First-principles data

crystal; symmetry; system; functional; remark; principal ¹⁷O hyperfine value (smallest in size) [MHz]; principal ¹⁷O hyperfine value (middle in size) [MHz]; principal ¹⁷O hyperfine value (largest in size) [MHz]; core-polarization part of the isotropic ¹⁷O hyperfine coupling [MHz]
β-Ga2O3; -; silicon dopant on a gallium site complexed with a lithium dopant on a gallium site, charge 0, spin 1/2, on the Ga site with 4 O at a mean 1.84 Å and the Ga site with 4 O at a mean 1.84 Å, about C1 symmetry, nucleus: O with 3 Ga at 1.85 to 1.99 Å, 2.53 Å from the atom with the most spin; HSE06; -; -8.50; -8.59; -68.5; 16.9
rutile GeO2; P42/mnm; F on O's site next to a vacancy of O, charge 0, spin 1/2, about C2v symmetry, nucleus: O with 3 Ge at 1.85 to 1.87 Å, 1.87 Å from the atom with the most spin, mean of 2 alike; HSE06; -; -47.9; -48.1; -73.4; 6.02
A-La2O3; -; titanium dopant on a lanthanum site, charge 0, spin 1/2, about Cs symmetry, nucleus: O with 5 La at 2.45 to 2.80 Å, 3.35 Å from the atom with the most spin; HSE06; -; -1.25; -1.26; -2.35; 0.06
polar orthorhombic HfO2; Pca21, orthorhombic; lanthanum dopant on a hafnium site, charge +1, spin 1, about C1 symmetry, nucleus: O with 1 O at 2.08 Å and 4 Hf at 2.20 to 2.30 Å, 6.36 Å from the atom with the most spin; HSE06; "a lower, rearranged state exists; the defect's images may have set the spin's place; the electron may be partly the host's own"; -2.84; -3.03; -98.0; 27.1
baddeleyite (O2Zr); -; yttrium dopant on a zirconium site complexed with a nitrogen dopant on an oxygen site, charge -1, spin 1/2, on the O site with 4 Zr at a mean 2.21 Å, about C1 symmetry, nucleus: O with 3 Zr at 2.14 to 2.21 Å and 1 Y at 2.25 Å, 2.75 Å from the atom with the most spin; HSE06; this charge is never the stable one; -2.48; -2.69; -14.7; 3.05
HfO4Si; I41/amd, tetragonal; aluminum dopant on a silicon site complexed with an aluminum dopant on a silicon site, charge -1, spin 1/2, about Cs symmetry, nucleus: O with 1 Al at 1.81 Å and 2 Hf at 2.19 to 2.33 Å, with the most spin; HSE06; this charge is never the stable one; 73.9; 75.9; -289; 102
alpha-Al2O3; R-3c, rhombohedral; tantalum dopant on an aluminum site, charge +1, spin 1/2, about C1 symmetry, nucleus: O with 3 Al at 1.84 to 2.01 Å and 1 Ta at 1.99 Å, 1.99 Å from the atom with the most spin; HSE06; -; 7.28; 7.65; -16.2; 3.94
cubic O3Y2; -; fluorine dopant on an oxygen site complexed with a calcium dopant on an yttrium site, charge +1, spin 1/2, on the Y site with 6 O at a mean 2.28 Å, about C1 symmetry, nucleus: O with 4 Y at 2.24 to 2.34 Å, 2.84 Å from the atom with the most spin; HSE06; -; 3.52; 3.67; -32.6; 10.3